When gaseous Ru(N2) (name: (dinitrogen)ruthenium) is calculated with ωB97M-V without VV10//ωB97X-D3(BJ) (remark: not checked against measurements), the mean electronic polarisability at zero frequency is 8.52 Å³.